First-principles data

| Crystal | Space group | Method | Remark | Highest optical phonon frequency at Γ [cm^-1] |
|---|---|---|---|---|
| hexagonal KIrTe₂ | P6₃/mmc, hexagonal | MACE-MPA-0+D3(BJ) (machine-learned potential) | without LO-TO splitting | 181 |